First-principles data

We ran RPBE//r2SCAN+rVV10 on the etch step (*Si)2SiF2 + F(g) → (*Si)SiF3 + *Si• (F• breaking the Si-Si back bond; once the site has reacted with 1 F2) on Si(100)-(2×1):F with one F on each dimer atom (1.18 nm^2 surface supercell) (remark: not checked against measurements; its electronic state is in doubt) and found that its reaction energy from the separated reactants to the product is -3.76 eV.

We ran PBEsol on O at the Σ7 (321)[-111] symmetric tilt grain boundary in bcc Mo (0.93 nm² per solute atom) (remark: the same calculation in r2SCAN missed its lab check) and found that its segregation energy at the most stable site, relative to an interstitial site in bulk Mo (negative = favorable segregation) is -2.36 eV.

We ran LAK on r2SCAN geometries on an O atom (bonded to 3 In and 1 Zn; 2.67 Å from the defect) at interstitial H (charge +1; as a hydroxyl; nearest metals Zn at 2.2 Å, In at 2.5 Å, In at 2.6 Å, Ga at 2.6 Å and In at 2.7 Å) in amorphous InGaZnO4 (remark: such values missed their lab check; a learned potential made the glass) and found that its oxygen-17 quadrupolar coupling C_Q is 2.32 MHz.

We ran transition-state theory on rev-vdW-DF2//r2SCAN+rVV10 on the reaction O-H* + ZnEt2 → O-ZnEt* + C2H6 (ZnEt2 = diethylzinc) at a full inhibitor layer of (dimethylamino)trimethylsilane (bound by SiMe3(NMe2) + H* → SiC3H9* + C2H7N; 2.8 per nm²), less one molecule per cell, on amorphous SiO<sub>2</sub> with 4.1 OH/nm² (lateral cell area 1.45 nm², under 10 Pa of gas) (remark: not checked against measurements; one patch of a glass that a learned potential made; the slab has a lower form; with estimated vibrations) and found that its Arrhenius parameter E<sub>a</sub> for the rate constant from the adsorbed state at 250 °C is 0.84 eV, its log10 of the first-order rate constant for reaction of the adsorbed species, in s⁻¹, at 250 °C is 4.0, its lg(k<sub>rev</sub>/s⁻¹), T = 250 °C is -3.9, its E<sub>a</sub> for desorption of the gaseous product (Arrhenius, 250 °C) is 0.25 eV, its lg(k<sub>des</sub>/s⁻¹) for gaseous product desorption, T = 250 °C is 12.1 and its log10 of the fraction of impinging molecules that react at 250 °C is -8.0.

When a C atom (bonded to 3 F, and to Rh of the surface) of intact adsorbed CF3 on bare Rh(111) surface (adsorbed at a surface density of 1.01 × 10¹⁴ per cm²) is calculated with r2SCAN on r2SCAN+rVV10 geometries, the ground-state Bader charge of C is 1.67 e, the Bader charge on core-ionised C, counting the hole's positive charge is 0.89 e and the Bader electron gain ΔN of the adsorbate in response to core ionization (overestimates the transferred charge) is 0.70.

When substitutional Co (Co<sub>Cu</sub>) in copper (Fm-3m) is calculated with r2SCAN (remark: not checked against measurements), the heat of solution of Co from bulk cobalt is 0.46 eV.

We ran ωB97M-V/SMD//B3LYP-D4 with no outer waters on aqueous [Y(HO2)(OH)(H2O)5]⁺ (distorted dodecahedral, singlet, ligand bound by 1 O and 1 OH, protonated at coordinated O; ligand, in any protonation state: peroxide) and found that its ε<sub>HOMO</sub> is -9.677 eV, its LUMO energy level (E<sub>LUMO</sub>, potentially a diffuse state) is 0.448 eV, its ΔG<sub>solv</sub> (implicit solvent) is -401.8 kJ mol⁻¹ and its dipole moment (origin at the center of mass) is 5.70 D.

We ran harmonic transition-state theory on RPBE//rev-vdW-DF2 on the reaction RuO(tmm)* → Ru(tmm)* + O* on Ru(10-15) (tmm: trimethylenemethane) and found that its decadic logarithm of the forward rate coefficient in s⁻¹ at 200 °C is 5.7, its decadic logarithm of the forward rate coefficient in s⁻¹ at 300 °C is 7.0, its decadic logarithm of the forward rate coefficient in s⁻¹ at 400 °C is 7.9 and its 300 °C reverse rate constant per site at unit coverages, log10(k/s⁻¹) is 4.6.

We ran scalar-relativistic ωB97M-V on an isolated pair of neutral P and As atoms (lowest electronic state found, head-on collision, by centre-of-mass energy) (remark: not checked against measurements) and found that its minimum interatomic separation R<sub>min</sub> in a collision at 1000 eV is 0.4989 Å and its minimum interatomic separation R<sub>min</sub> in a collision at 3000 eV is 0.3287 Å.

We ran PBEsol ΔSCF on r2SCAN+rVV10 geometries on a C atom (bonded to 2 H and 2 C) of intact adsorbed CpH on bare Ir(111) surface (adsorbed at a surface density of 0.98 × 10¹⁴ per cm²) (remark: its lab check passed, but had no case like this) and found that its C 1s XPS peak position on a Fermi-referenced binding-energy scale calibrated with one measured line is 284.05 eV.

We ran detailed balance with unit sticking on r2SCAN+rVV10//rev-vdW-DF2 on Al(acac)I2 on the Al/Ni-terminated NiAl(110) surface (acac: acetylacetonate) (remark: the same calculation in rev-vdW-DF2 missed its lab check on binding energies) and found that its base-10 logarithm of the desorption rate constant in s⁻¹ at 200 °C is 6.4, its base-10 logarithm of the desorption rate constant in s⁻¹ at 300 °C is 8.9 and its base-10 logarithm of the desorption rate constant in s⁻¹ at 400 °C is 10.6.

When the etch step *Hf + *NH2 + HCl(g) + H2O(g) → *Hf-Cl + H2O(g) + NH3(g) (HCl turning NH2 into NH3, with H2O as the proton's relay) on aminated monoclinic HfO2(001), with 3.8 bridging NH2 and 3.8 bridging OH per nm² (1.06 nm² cell) is calculated with HSE06-D3(BJ)//r2SCAN+rVV10 (remark: not checked against measurements; a barrierless path may exist; a better way to the gas may need less; a lower path may exist; the barrier may be largely the molecule's release from another site; the surface is metastable, as it has a lower form), the overall activation energy with desorption included, taken as the largest climb from any state to a later one is 1.55 eV.